Computed values

With r2SCAN+rVV10, we obtain for InAlSe₂ (space group I4/mcm, #140) (remark: the crystal is unstable) an energy to give off solid Se of 1.57 eV per Se atom.

With HSEsol, we obtain for KSr₃GeCl₃ (space group Pm3̄m, #221) a volume of 30 Å³ per atom.